First-principles data

## monoclinic ZrO$_2$ (P2$_1$/c), substitutional vanadium on the zirconium site, charge 0, spin 1/2, about C1 symmetry, nucleus: Zr with 7 O at 2.04 to 2.29 Å, 3.15 Å from the atom with the most spin
PBEsol on HSE06 geometries results
Voronoi spin population of the atom: 0.004 electrons

## zincblende GaP (F$\bar{4}$3m), substitutional platinum on the gallium site (Pt$_{Ga}$), charge -2, spin 1/2, about Cs symmetry, nucleus: Pt with 4 P at 2.32 to 2.33 Å, part of the defect and with the most spin
PBEsol on HSE06 geometries results
Voronoi spin population of the atom: 0.327 electrons

## monoclinic HfO2 (P21/c), Ca on Hf's site next to S on O's site, charge -1, spin 1/2, on the O site with 3 Hf at a mean 2.08 Å, about C1 symmetry, nucleus: Hf with 6 O at 2.03 to 2.20 Å and 1 S at 2.47 Å, 2.47 Å from the atom with the most spin
HSE results
remark: this charge is never the stable one
Voronoi spin population of the atom: 0.000 electrons
PAW-sphere p spin population of the atom: -0.001 electrons
integrated d spin density inside the atomic PAW sphere: -0.002 electrons

## hexagonal La2O3 (P-3m1), Si on La's site next to Y on La's site, charge 0, spin 1/2, about Cs symmetry, nucleus: Y with 7 O at 2.19 to 2.96 Å and 1 Si at 3.19 Å, part of the defect and with the most spin
DD-PBE0 on HSE06 geometries results
remark: this charge is never the stable one
Voronoi spin population of the atom: 0.127 electrons

## rutile TiO$_2$, substitutional palladium on the titanium site (Pd$_{Ti}$), charge +1, spin 1/2, about C1 symmetry, nucleus: Pd with 6 O at 1.94 to 1.98 Å, part of the defect, 1.94 Å from the atom with the most spin
DD-PBE0 on HSE06 geometries results
remark: a lower, rearranged state exists
Voronoi spin population of the atom: 0.117 electrons

## wurtzite AlN (P6$_3$mc), complex formed by substitutional titanium on the aluminum site and hydrogen at an interstitial site (Ti$_{Al}$–H$_{i}$), charge -2, spin 1, about Cs symmetry, nucleus: Ti with 1 H at 1.76 Å and 4 N at 2.11 to 2.19 Å, part of the defect and with the most spin
DD-PBE0 on HSE06 geometries results
Voronoi spin population of the atom: 1.505 electrons

## diamond-cubic Ge (Fd$\bar{3}$m), indium–vacancy pair (In$_{Ge}$–V$_{Ge}$), at the measured lattice, charge -2, spin 1/2, about C2h symmetry, nucleus: Ge with 3 Ge at 2.46 to 2.49 Å and 1 In at 2.83 Å, 3.74 Å from the atom with the most spin, mean of 2 alike
r2SCAN on HSE06 geometries results
remark: probably depends on the cell's size; sensitive to the k-mesh
Voronoi spin population of the atom: -0.001 electrons

## 4H-SiC, complex formed by substitutional chlorine on the carbon site and substitutional gallium on the silicon site (Cl$_{C}$–Ga$_{Si}$), 4H polytype, charge -1, spin 1/2, on the hexagonal site of C and the hexagonal site of Si, about C1 symmetry, nucleus: Si with 3 C at 1.83 to 1.84 Å, 1 Cl at 2.45 Å and 3 Si at 2.63 to 2.64 Å, with the most spin
DD-PBE0 on HSE06 geometries results
Voronoi spin population of the atom: 0.292 electrons

## HfZrO4 (Pc), Sc on Hf's site next to interstitial H, polar orthorhombic phase, Hf and Zr in alternate (001) planes, charge -1, spin 1/2, about C1 symmetry, nucleus: Zr with 7 O at 2.04 to 2.29 Å, 3.55 Å from the atom with the most spin
r2SCAN on HSE06 geometries results
remark: this charge is never the stable one
Voronoi spin population of the atom: 0.009 electrons

## sinoite (Si$_2$N$_2$O), substitutional manganese on the silicon site (Mn$_{Si}$), charge 0, spin 3/2, about C1 symmetry, nucleus: Si with 1 O at 1.62 Å and 3 N at 1.71 to 1.73 Å, 3.03 Å from the atom with the most spin
HSE results
Voronoi spin population of the atom: 0.009 electrons
atomic s spin population ρ$_s$ (PAW sphere): 0.002 electrons
PAW-sphere p spin population of the atom: 0.004 electrons
integrated d spin density inside the atomic PAW sphere: 0.002 electrons

## B4 ZnO, complex formed by substitutional copper on the zinc site and substitutional silicon on the zinc site (Cu$_{Zn}$–Si$_{Zn}$), charge +2, spin 1/2, about C1 symmetry, nucleus: Cu with 3 O at 1.88 to 1.89 Å, part of the defect and with the most spin
PBEsol on HSE06 geometries results
Voronoi spin population of the atom: 0.550 electrons

## zinc-blende InP (F-43m), In on P's site, charge +1, spin 3/2, about Td symmetry, nucleus: In with 4 P at 2.55 to 2.57 Å, 6.49 Å from the atom with the most spin, mean of 12 alike
r2SCAN on HSE06 geometries results
Voronoi spin population of the atom: 0.013 electrons

## zincblende GaAs, substitutional hafnium on the gallium site (Hf$_{Ga}$), charge 0, spin 1/2, about D2 symmetry, nucleus: Ga with 4 As at 2.45 to 2.46 Å, 4.04 Å from the atom with the most spin, mean of 4 alike
DD-PBE0 on HSE06 geometries results
Voronoi spin population of the atom: 0.011 electrons

## diamond (C), complex formed by boron on a lattice site and sulfur on a lattice site (B$_{C}$–S$_{C}$), charge 0, spin 1/2, about Cs symmetry, nucleus: S with 3 C at 1.70 to 1.76 Å and 1 B at 1.72 Å, part of the defect and with the most spin
PBEsol on HSE06 geometries results
Voronoi spin population of the atom: 0.296 electrons

## bixbyite Y$_2$O$_3$, complex formed by substitutional silicon on the yttrium site and substitutional zirconium on the yttrium site (Si$_{Y}$–Zr$_{Y}$), charge +1, spin 1/2, on the Y site with 6 O at a mean 2.28 Å and the Y site with 6 O at a mean 2.28 Å, about C1 symmetry, nucleus: Y with 6 O at 2.21 to 2.66 Å, 3.98 Å from the atom with the most spin
r2SCAN on HSE06 geometries results
remark: this charge is never the stable one
Voronoi spin population of the atom: 0.126 electrons

## wurtzite GaN (P63mc), As on N's site next to Mn on Ga's site, charge 0, spin 2, about C3v symmetry, nucleus: Mn with 3 N at 1.99 to 2.00 Å and 1 As at 2.31 Å, part of the defect and with the most spin
r2SCAN on HSE06 geometries results
Voronoi spin population of the atom: 3.791 electrons